Sc2Mg3N [P-3m1] / r²SCAN / formation energy -0.7 eV/atom